Computed values

Formula, Symmetry, Theory, Static dielectric constant κ, experiment
Cr4 Ge1 O18 Ti5, P1, "r2SCAN+U, with HSE06's ε∞", 23.0, -
Ge1 S2, P42/nmc, r2SCAN+rVV10, 8.5, -
Li5Nb5WO18, P3, r2SCANh, 79.3, -
Al1 Nb3 O6, P6322, HSE06 hybrid DFT, 13.1, -
Al3 Ga2 P3 Se3, Pmc21, r2SCANh, 9.1, -
Al1 As3 Cd1 Si1, C2221, HSEsol, 11.7, -
F2 La2 N4, C2/m, r2SCANh, 11.7, -
N3 W1 Y1, Pna21, r2SCANh, 47.5, -
Zn4Si10O23F2, P1, r2SCAN meta-GGA, 4.4, -
Ho1 Li1 Mg1 N4 W1, P21/c, r2SCAN meta-GGA, 12.1, -
Bi2 Ca1 O4, C2/c, r2SCANh, 15.5, -
α-BiNbO4, -, HSE06 hybrid DFT, 49.2, "static permittivity 41.5 (ceramic, microwave, with 0.4 wt% B2O3 sintering aid, sintered 960 C)"